C on O's site next to Zr on Al's site in alpha-Al2O3 (R-3c) (charge 0, spin 1/2, about C1 symmetry, nucleus: O with 4 Al at 1.86 to 1.97 Å, 2.63 Å from the atom with the most spin) was studied in r²SCAN on HSE06 geometries, where its ¹⁷O C_Q equals 2.05 MHz and its net unpaired spin inside the atomic Voronoi polyhedron equals 0.035 electrons. Ti on Zr's site next to a vacancy of O in monoclinic ZrO2 (P21/c) (charge 0, spin 1, on the O site with 3 Zr at a mean 2.09 Å, about C1 symmetry, nucleus: O with 4 Zr at 2.13 to 2.36 Å, 4.38 Å from the atom with the most spin) was studied in r²SCAN on HSE06 geometries, where its ¹⁷O C_Q equals -0.91 MHz and its net unpaired spin inside the atomic Voronoi polyhedron equals 0.052 electrons.